formula	symmetry	functional	remark	mixing energy relative to Cs2Mg2Br3I3 and Rb2Mg2Br3I3 in the P-6m2 structure [meV atom⁻¹]
CsRbMg2Br3I3	P-6m2	GGA-PBEsol	doubtful: the cell and its end members may not have kept one structure	0.973